Cu5O2(SeO3)2Cl2 (space group P21/c) by r2SCAN meta-GGA → d_NN(Se–O) 1.69 Å, d_NN(Cu–O) 1.92 Å, d_NN(Cu–Cl) 2.26 Å
TiVIn2 (space group P4/mmm) by r2SCAN meta-GGA → unscreened Drude ħω_p 3.08 eV, minimum unscreened plasma energy over polarizations 2.71 eV, lowest plasmon energy 13.28 eV, solar absorptance α_s (opaque) 49 %, fraction of daylight transmitted by a 10-nm-thick film 22 %, width of the energy range where the principal components of Re ε differ in sign 0.00 eV
CuMg30AlO32 (space group #123) by r²SCAN shifted to the HSE06 gap → direct absorption edge (α = 1 μm⁻¹) 6.32 eV, calculated E_onset − E_g 2.78 eV, direct absorption edge (α = 10 μm⁻¹) 7.29 eV, α at 589 nm (direct transitions only) 0.00 per μm, maximum theoretical PV efficiency for a 0.5-micrometer-thick absorber (direct absorption only) 0.0 %
CaPdSn3 (space group #107) by r2SCAN meta-GGA → volume 25.5 A^3/atom
HfTi2Fe9 (space group R-3m) by r2SCAN meta-GGA → d ln M/d ln V 0.92, bulk modulus B 159 GPa
Zr2NiGa3 (space group #8) by r2SCAN meta-GGA → nickel electric field gradient (V_zz) -1.83 ×10²¹ V/m², EFG asymmetry (Ni) 0.38, Ni quadrupolar coupling constant C_Q (absolute value) 7.15 MHz, highest nuclear quadrupole resonance frequency of nickel 3.66 MHz
YPd4Sn6 (space group #121) by r2SCAN meta-GGA → absorptive part of the interband relative permittivity at 3 eV 13, absorptive part of the interband relative permittivity at 5 eV 6.6
K2ZrBr4Cl2 (space group #12) by HSE06 hybrid DFT → calculated energy gap 3.87 eV